DFT results

r²SCAN+rVV10//rev-vdW-DF2 run on CH3NH2* → CH3NH* + H* on Ru(10-15) (remark: the same calculation in rev-vdW-DF2 missed its lab check) finished: activation barrier relative to the adsorbed reactant = 0.89 eV, transition-state energy relative to the gas-phase reactant = -0.83 eV
optB88-vdW//rev-vdW-DF2 run on MoN(a) → Mo(a) + N(a) dissociation step on the Mo(110) facet (remark: the same calculation in rev-vdW-DF2 missed its lab check) finished: activation barrier relative to the adsorbed reactant = 0.49 eV